## Zr2CoNiPd2Ge3 (Amm2)
PET-OMat-S (machine-learned potential) results
remark: doubtful: the cell and its end members may not have kept one structure
ΔH_mix relative to Zr2CoPd3Ge3 (Amm2) and Zr2CoNi3Ge3 (Amm2): 18.10 meV/atom